Within DFT-r2SCAN, a neutral V_Ta center in intermetallic Ta3W2Mo3 (space group R-3m, rhombohedral) (32-atom host supercell, chemical potentials taken from the elemental phases) is found to have a formation enthalpy of 5.09 eV.
Within MACE-MPA-0 (machine-learned potential), intermetallic Mn4AlZn3 (space group I4/mmm, tetragonal) is found to have a S-wave velocity of the polycrystalline material of 3.058 km/s and an elastic-constant Debye temperature TD of 425.4 K.